Calculated properties

Calculations on a neutral Na vacancy (VNa) (next to 3 S and 3 Se) in Na2Nb2Se3S (P3m1) (32-site supercell) with AM05 (remark: doubtful) yield a total spin magnetic moment of the cell of 0.042 Bohr magnetons and a largest on-site spin moment of 0.009 Bohr magnetons. With r²SCAN, we obtain for an O dopant on a F site (OF) in RbScHgF6 (rubidium scandium mercury fluoride) (P312) (5.56% O-doped) a total spin magnetic moment of the cell of 1 Bohr magnetons and a largest on-site spin moment of 0.879 Bohr magnetons. With HSE03, we obtain for an In dopant on an Ir site (InIr) in intermetallic IrCo2Al3 (P4/mmm) (sublattice concentration 1/4) (remark: doubtful) a total spin magnetic moment of the cell of 6.104 Bohr magnetons. Calculations on a N dopant on an O site (NO) (next to 1 Hf, 2 La and 1 Sr) in SrLa2HfO6 (strontium lanthanum hafnium oxide) (R3) (sublattice concentration 1/18) with PBEsol yield a total spin magnetic moment of the cell of 1 Bohr magnetons and a largest on-site spin moment of 0.646 Bohr magnetons. Calculations on a neutral P-on-Cd antisite in Li4CdP2 (R-3m) (28-atom cell) with PBEsol yield a total spin magnetic moment of the cell of 0.991 Bohr magnetons and a largest on-site spin moment of 0.128 Bohr magnetons. Calculations on a Pb dopant on an In site (PbIn) in InO (indium oxide) (I4/mmm) (10% Pb-doped) with PBEsol (remark: doubtful: the moment doesn't fit the electron count, so bands are partly filled on this k-mesh) yield a total spin magnetic moment of the cell of 0.556 Bohr magnetons and a largest on-site spin moment of 0.062 Bohr magnetons. With r²SCAN+D3(BJ), we obtain for an Au dopant on a Mg site (AuMg) in trirutile-type MgTa2O6 (sublattice concentration 1/4) a total spin magnetic moment of the cell of 1 Bohr magnetons and a largest on-site spin moment of 0.534 Bohr magnetons. Calculations on a Te dopant on an I site (TeI) (next to 1 Ca and 2 Sr) in SrCaI4 (strontium calcium iodide) (P2/m) (sublattice concentration 1/16) with PBEsol+D3 yield a total spin magnetic moment of the cell of 1 Bohr magnetons and a largest on-site spin moment of 0.316 Bohr magnetons. With AM05, we obtain for Hf substituting for Bi in BiAlF6 (R-3) (1 in 4) a total spin magnetic moment of the cell of 1 Bohr magnetons and a largest on-site spin moment of 0.050 Bohr magnetons. Calculations on a neutral Al vacancy (VAl) (site 5 of 5) in In2Al5P3Sb4 (Cm) (42-site supercell) with r²SCAN (remark: doubtful) yield a total spin magnetic moment of the cell of 0.334 Bohr magnetons and a largest on-site spin moment of 0.069 Bohr magnetons. With vdW-DF-cx, we obtain for Lu substituting for Sr in SrS3 (Aea2) (25% Lu) (remark: doubtful: the moment doesn't fit the electron count, so bands are partly filled on this k-mesh) a total spin magnetic moment of the cell of 0.755 Bohr magnetons and a largest on-site spin moment of 0.150 Bohr magnetons. Calculations on Ge substituting for As in BaTa2As2O11 (R-3m) (25% Ge) with LDA yield a total spin magnetic moment of the cell of 1 Bohr magnetons. With PBEsol, we obtain for In substituting for Cd (site 2 of 2) in CdZn2S3 (Cm) (1 in 6) (remark: doubtful: the moment doesn't fit the electron count, so bands are partly filled on this k-mesh) a total spin magnetic moment of the cell of 0.750 Bohr magnetons and a largest on-site spin moment of 0.157 Bohr magnetons. With PBEsol+SOC, we obtain for a Cd dopant on an In site (CdIn) (site 2 of 2) in KScIn2Br6 (potassium scandium indium bromide) (R3) (sublattice concentration 1/6) (remark: doubtful: the moment doesn't fit the electron count, so bands are partly filled on this k-mesh) a total spin magnetic moment of the cell of 0.780 Bohr magnetons, a largest on-site spin moment of 0.223 Bohr magnetons and a largest orbital moment magnitude on any atom of 0.003 Bohr magnetons. With EV93, we obtain for a Mn dopant on a Cu site (MnCu) in SrYCuSe3 (strontium yttrium copper selenide) (Cmcm) (sublattice concentration 1/6) a total spin magnetic moment of the cell of 4.015 Bohr magnetons and a largest on-site spin moment of 3.609 Bohr magnetons. Calculations on a P dopant on an O site (PO) (3-fold site) in Bi12SnO20 (bismuth tin oxide) (I23) (sublattice concentration 1/20) with PBEsol yield a total spin magnetic moment of the cell of 1 Bohr magnetons and a largest on-site spin moment of 0.502 Bohr magnetons. Calculations on a Te dopant on a Br site (TeBr) (4-fold site) in Cs2Li3Br5 (cesium lithium bromide) (C2/m) (sublattice concentration 1/15) with r²SCAN yield a total spin magnetic moment of the cell of 1 Bohr magnetons and a largest on-site spin moment of 0.463 Bohr magnetons. Calculations on Zn substituting for B in h-BN (P63/mmc) (1 in 24) with LDA+U yield a total spin magnetic moment of the cell of 1 Bohr magnetons and a largest on-site spin moment of 0.123 Bohr magnetons. With r²SCAN+rVV10, we obtain for V substituting for Cr in SrCrO4 (I41/a) (1 in 4) a total spin magnetic moment of the cell of 1 Bohr magnetons and a largest on-site spin moment of 0.212 Bohr magnetons. With SOGGA, we obtain for a neutral Ta vacancy (VTa) (8-fold site) in intermetallic Ta4Mn5Al (P4/mmm) (40-site supercell) (remark: doubtful: the result may owe much to the strain of another method's geometry) a total spin magnetic moment of the cell of 11.3 Bohr magnetons and a largest on-site spin moment of 1.563 Bohr magnetons. Calculations on a Cu dopant on a Zn site (CuZn) (site 1 of 3) in MgZn5O6 (magnesium zinc oxide) (P2) (sublattice concentration 1/10) with PBEsol yield a total spin magnetic moment of the cell of 0.999 Bohr magnetons and a largest on-site spin moment of 0.552 Bohr magnetons. With PBEsol, we obtain for Ag substituting for Ca in CaZnO2 (Pnma) (1 in 8) a total spin magnetic moment of the cell of 1 Bohr magnetons and a largest on-site spin moment of 0.329 Bohr magnetons. Calculations on a F dopant on an O site (FO) in MnPbTeO6 (P312) (5.56% F-doped) with r²SCAN (remark: not the ground state) yield a total spin magnetic moment of the cell of 10 Bohr magnetons and a largest on-site spin moment of 3.418 Bohr magnetons. Calculations on a Sc dopant on a Co site (ScCo) in TlCoF6 (thallium cobalt fluoride) (R-3) (sublattice concentration 1/4) with r²SCAN yield a total spin magnetic moment of the cell of 12 Bohr magnetons and a largest on-site spin moment of 3.191 Bohr magnetons. Calculations on a neutral Cd vacancy (site 1 of 2) in Cd2Zn2S3Se (R3m) (32-atom cell) with SOGGA (remark: doubtful: the moment doesn't fit the electron count, so bands are partly filled on this k-mesh) yield a total spin magnetic moment of the cell of 1.458 Bohr magnetons and a largest on-site spin moment of 0.156 Bohr magnetons. Calculations on a Li dopant on a Mg site (LiMg) in MgPd3O6 (magnesium palladium oxide) (Cmmm) (sublattice concentration 1/4) with r²SCAN+D3(BJ)-ATM (remark: doubtful) yield a total spin magnetic moment of the cell of 0.256 Bohr magnetons and a largest on-site spin moment of 0.054 Bohr magnetons. Calculations on a neutral In vacancy (VIn) (site 3 of 3) in Sc5In3N8 (scandium indium nitride) (Pmmm) (32-site supercell) with r²SCAN (remark: doubtful: the moment doesn't fit the electron count, so bands are partly filled on this k-mesh) yield a total spin magnetic moment of the cell of 2.841 Bohr magnetons and a largest on-site spin moment of 0.387 Bohr magnetons. Calculations on a Cr dopant on a Si site (CrSi) in Mg2SiO4 (P-3m1) (sublattice concentration 1/6) with r²SCAN yield a total spin magnetic moment of the cell of 2 Bohr magnetons. Calculations on a Bi dopant on a S site (BiS) (site 2 of 3) in Cd3Zn4S3Te4 (R3m) (sublattice concentration 1/9) with GAM (remark: doubtful: the moment doesn't fit the electron count, so bands are partly filled on this k-mesh) yield a total spin magnetic moment of the cell of 0.752 Bohr magnetons and a largest on-site spin moment of 0.152 Bohr magnetons. With PBEsol, we obtain for Cl substituting for S (site 2 of 5) in MgCd4S5 (Cm) (1 in 15) (remark: doubtful: the moment doesn't fit the electron count, so bands are partly filled on this k-mesh) a total spin magnetic moment of the cell of 0.501 Bohr magnetons and a largest on-site spin moment of 0.017 Bohr magnetons. With mTASK, we obtain for a Co dopant on an Al site (CoAl) in β-AgAlO2 (sublattice concentration 1/8) a total spin magnetic moment of the cell of 3.99 Bohr magnetons and a largest on-site spin moment of 3.080 Bohr magnetons. Calculations on a W dopant on a La site (WLa) in rhombohedral perovskite LaAlO3 (sublattice concentration 1/8) with mBEEF yield a total spin magnetic moment of the cell of 3 Bohr magnetons and a largest on-site spin moment of 2.274 Bohr magnetons.